First-principles data

formula	system	theory	remark	NQCC C_Q for ¹⁷O [MHz]
amorphous InGaZnO4 quenched at 270 K/ps	O atom (bonded to 2 In and 2 Zn at 1.98 to 2.25 Å), sample 6, generated by quenching, no defect introduced	r2SCAN with semicore states	such values missed their lab check; a learned potential made the glass	-2.41